| Crystal | Symmetry | Functional | Remark | Heat of formation [eV/atom] | experiment |
|---|---|---|---|---|---|
| Hf₂NbSe₆ | C2/m, #12 | rev-vdW-DF2 | - | -1.1 | - |
| VCu₃ | P6₃/mmc, #194 | LDA | not the ground state; doubtful: it includes the strain energy of another functional's geometry | 0.3 | - |
| TiNbMo₅ | Fmm2, #42 | MACE-MPA-0 (machine-learned potential) | - | -0.1 | - |
| CHN₅O₃ | Cc, #9 | LDA | - | -0.3 | - |
| Pb₃SnTi₂O₉ | Pm, #6 | r2SCAN | - | -2.3 | - |
| Ta3ZrW2C3 | P3m1 | PBEsol | - | -0.5 | - |
| Cs₂H₄AsPO₈ | C2, #5 | MACE-MPA-0 (machine-learned potential) | - | -1.8 | - |
| Sc₃YSe₃S₃ | R3, #146 | r2SCAN | - | -2.1 | - |
| TlUF₆ | R3̄, #148 | HSE06 | - | -3.4 | - |
| Ba₂SrRu₃O₉ | R3̄m, #166 | SevenNet-l3i5 (machine-learned potential) | - | -1.8 | - |
| NbRe₂Se₂Te₄ | P3m1, #156 | optPBE-vdW | - | -0.1 | - |
| DyLi₂Pb | Fm3̄m, #225 | PBEsol | doubtful | -0.4 | - |
| Ba₄PbO₅ | I4, #79 | PBEsol | doubtful | -2.3 | - |
| CaInAsS | R3m, #160 | PET-MAD-S 1.6 (machine-learned potential) | - | -1.2 | - |
| Cu₂ZnGeTe₄ | I4̄, #82 | LDA | doubtful: it includes the strain energy of another functional's geometry | 0.0 | - |
| Y₃PtAg₂ | P4/mmm, #123 | r2SCAN | - | -0.7 | - |
| ordered Ge₀.₅Si₃.₅C | R3m, #160 | SevenNet-0 (machine-learned potential) | - | 0.3 | - |
| CaAg₂SnSe₄ | I4̄2m, #121 | r2SCAN | - | -0.7 | - |
| Cs₃Rb₂AuSbP | R3m, #160 | PBEsol | - | -0.4 | - |
| Ba3Al2In4 | C2/m | PET-OMAD-S (machine-learned potential) | - | -0.4 | - |
| InBAsSb | P4/mmm, #123 | HSE06 | - | 0.8 | - |
| Ta₄WTe₁₀ | R3m, #160 | r2SCAN+rVV10 | - | -0.3 | - |
| TaV₃Cu₂ | C2/m, #12 | PET-OMAD-S (machine-learned potential) | - | 0.1 | - |
| LaPd | P63/mmc | BEEF-vdW | - | -0.7 | LaPd (Cmcm): formation enthalpy = -150 kJ/mol (298 K, high temperature calorimetry) |